## yttrium scandium indium nitride YSc2In2N5 (Cm, no. 8), -3% biaxial strain in the (001) plane
DFT-LDA results
calculated smallest direct gap: 1.265 eV